Calculated properties

[hybrid DFT (HSE06)] monoclinic ZrO2, V_O-Ga_Zr pair, charge +2, spin 1/2, on the O site with 3 Zr at a mean 2.09 Å, about C1 symmetry, nucleus: Ga with 5 O at 1.92 to 2.03 Å, part of the defect, 1.97 Å from the atom with the most spin: site spin magnetisation (Voronoi-cell integration) = -0.009 electrons, site-projected net spin of s character (PAW sphere) = -0.005 electrons, PAW-sphere p spin population of the atom = -0.008 electrons
[DD-PBE0 on HSE06 geometries] zinc-blende GaP (F-43m), Mg on Ga's site next to a vacancy of P, charge +1, spin 1/2, about C3v symmetry, nucleus: Ga with 4 P at 2.36 to 2.39 Å, 3.67 Å from the atom with the most spin, mean of 3 alike (remark: this charge is never the stable one): site spin magnetisation (Voronoi-cell integration) = 0.006 electrons
[DD-PBE0 on HSE06 geometries] monoclinic HfO2 (P21/c, #14), W_Hf-Si_Hf pair, charge 0, spin 1, about C1 symmetry, nucleus: Hf with 7 O at 2.07 to 2.30 Å, 3.33 Å from the atom with the most spin: site spin magnetisation (Voronoi-cell integration) = 0.005 electrons
[r2SCAN on HSE06 geometries] InP, V_P-Mg_In pair, charge +1, spin 1/2, about C3v symmetry, nucleus: In with 3 P at 2.52 Å, with the most spin, mean of 3 alike (remark: this charge is never the stable one): site spin magnetisation (Voronoi-cell integration) = 0.191 electrons
[r2SCAN on HSE06 geometries] diamond (C), Cd_C, charge -1, spin 1/2, about C3v symmetry, nucleus: C with 4 C at 1.52 to 1.55 Å, 5.38 Å from the atom with the most spin, mean of 3 alike: site spin magnetisation (Voronoi-cell integration) = 0.010 electrons
[DD-PBE0 on HSE06 geometries] zinc-blende SiGe, Fe_Si, an ordered alloy, charge -1, spin 5/2, about Td symmetry, nucleus: Ge with 4 Si at 2.39 to 2.40 Å, 6.06 Å from the atom with the most spin, mean of 12 alike (remark: the ground state is unsure): site spin magnetisation (Voronoi-cell integration) = 0.019 electrons
[DD-PBE0 on HSE06 geometries] GaAs, V_As-Zn_Ga pair, charge +1, spin 1/2, about Cs symmetry, nucleus: Ga with 4 As at 2.45 to 2.47 Å, 4.04 Å from the atom with the most spin (remark: this charge is never the stable one): site spin magnetisation (Voronoi-cell integration) = 0.017 electrons
[PBEsol on HSE06 geometries] zircon-type ZrSiO4, V_Si-V_O pair, charge -3, spin 1/2, about Cs symmetry, nucleus: Zr with 7 O at 2.14 to 2.30 Å, with the most spin: site spin magnetisation (Voronoi-cell integration) = 0.459 electrons
[DD-PBE0 on HSE06 geometries] AlN, Zr_Al-Sc_Al pair, charge -1, spin 1, about Cs symmetry, nucleus: Al with 4 N at 1.83 to 1.90 Å, 3.24 Å from the atom with the most spin, mean of 2 alike: site spin magnetisation (Voronoi-cell integration) = 0.011 electrons
[PBEsol on HSE06 geometries] 4H-SiC (P63mc, #186), O_C-C_Si pair, 4H polytype, charge +1, spin 1/2, on the hexagonal site of C and the quasi-cubic site of Si, about Cs symmetry, nucleus: Si with 4 C at 1.87 to 1.93 Å, 3.04 Å from the atom with the most spin, mean of 2 alike: site spin magnetisation (Voronoi-cell integration) = 0.020 electrons
[PBEsol on HSE06 geometries] α-quartz SiO2, Tc_Si, charge 0, spin 1/2, about C2 symmetry, nucleus: Tc with 4 O at 1.85 to 1.86 Å, part of the defect and with the most spin (remark: the ground state is unsure): site spin magnetisation (Voronoi-cell integration) = 0.707 electrons
[DD-PBE0 on HSE06 geometries] rutile TiO2 (P42/mnm, #136), Pt_Ti, charge +2, spin 1, about C1 symmetry, nucleus: Ti with 6 O at 1.81 to 2.14 Å, 2.14 Å from the atom with the most spin, mean of 2 alike: site spin magnetisation (Voronoi-cell integration) = -0.013 electrons
[DD-PBE0 on HSE06 geometries] theta-Al2O3 (C2/m, #12), H_i-V_Al pair, charge -1, spin 1/2, on the Al site with 4 O at a mean 1.77 Å, about Cs symmetry, nucleus: Al with 4 O at 1.73 to 1.79 Å, 3.19 Å from the atom with the most spin: site spin magnetisation (Voronoi-cell integration) = -0.001 electrons
[DD-PBE0 on HSE06 geometries] Si, F_i-S_Si pair, charge 0, spin 1/2, about Cs symmetry, nucleus: Si with 4 Si at 2.36 to 2.37 Å, 5.88 Å from the atom with the most spin, mean of 3 alike (remark: probably depends on the cell's size; sensitive to the k-mesh): site spin magnetisation (Voronoi-cell integration) = 0.006 electrons
[PBEsol on HSE06 geometries] cassiterite (SnO2), Ni_Sn, charge -2, spin 1, about D2h symmetry, nucleus: Sn with 6 O at 1.99 to 2.09 Å, 3.67 Å from the atom with the most spin, mean of 4 alike (remark: not a gapped ground state in this method): site spin magnetisation (Voronoi-cell integration) = -0.001 electrons
[DD-PBE0 on HSE06 geometries] Ge, Cu_Ge, at the measured lattice, charge 0, spin 1/2, about Cs symmetry, nucleus: Ge with 4 Ge at 2.45 to 2.47 Å, 6.12 Å from the atom with the most spin, mean of 4 alike (remark: probably depends on the cell's size; sensitive to the k-mesh): site spin magnetisation (Voronoi-cell integration) = 0.015 electrons